Computed values

Formula	Symmetry	Functional	Formation energy [eV per atom]
YAgSe2	P-3m1, No. 164	r²SCAN+D3(BJ)-ATM	-1.43